Computed values

CdLu3O (Pm-3m), spin-orbit: if heavy / Ziman's formula (on r2SCAN's electron-phonon coupling, with PBEsol's spin-orbit correction) / rise of the phonon-limited resistivity with temperature at 300 K in r2SCAN, with any correction for spin-orbit coupling: 0.371 % per K
Be2KPt2 (I4/mmm) / r2SCAN / formation energy: -0.43 eV per atom